BLYP run on MoWPt2 [#12] (remark: doubtful: it includes the strain energy of another functional's geometry) finished: alloy formation enthalpy from the Pmma parent compounds MoPt and WPt = -2.075 meV per atom
AM05 run on MoW3Pt4 [Fmm2] (remark: doubtful: it includes the strain energy of another functional's geometry) finished: alloy formation enthalpy from the Pmma parent compounds MoPt and WPt = -2.702 meV per atom